Computed values

Calculations on a surface Ge atom (bonded to 3 Ge, and to Cl of the adsorbate; 0.5 Å below the adsorbate-free surface's top heavy atom) beside reacted SiHCl3 (split into Cl2HSi (on Ge) and Cl (on Ge)) on bare (100)-oriented germanium surface with asymmetric dimers in a primitive (2×2) pattern (θ = 0.78 nm⁻²) with r2SCAN+rVV10 (remark: other products may be lower) yield a shortest bond length Ge-Ge of 2.46 Å, a longest bond length Ge-Ge of 2.51 Å and a bond length Ge-Cl (to the adsorbate) of 2.20 Å. Calculations on a surface Ge atom (bonded to 2 Ge and Si; 0.2 Å above the adsorbate-free surface's top heavy atom) beside reacted 1,3-dimethylimidazol-2-ylidene (turned into C5H9N2 (with H from the slab, with no bond to the surface)) on (2×1)-reconstructed Si0.5Ge0.5(100) with each dimer atom capped by a single H (θ = 0.82 nm⁻²) with r2SCAN+rVV10 (remark: one random arrangement of the alloy; other products may be lower) yield a shortest bond length Ge-Ge of 2.47 Å, a longest bond length Ge-Ge of 2.48 Å and a bond length Ge-Si of 2.48 Å.